DFT results

Crystal; System; Functional; Remark; Core-level Si 2p3/2 binding-energy shift (relative to Si bonded to 3 H and N in gaseous SiH3(NMe2)) [eV]; Initial-state part of the Si 2p3/2 shift (relative to Si bonded to 3 H and N in gaseous SiH3(NMe2)) [eV]; Final-state (screening) part of the Si 2p3/2 shift (relative to Si bonded to 3 H and N in gaseous SiH3(NMe2)) [eV]
hydroxylated (-111) surface of monoclinic HfO2 with 2.3 terminal and 2.3 bridging OH groups per nm²; Si atom (bonded to 2 H and N, and to 2 O of the surface) of intact adsorbed SiH3(NMe2), at a coverage of 0.76/nm²; r²SCAN ΔSCF on r²SCAN+rVV10 geometries; not checked against measurements; -0.48; 1.25; -1.73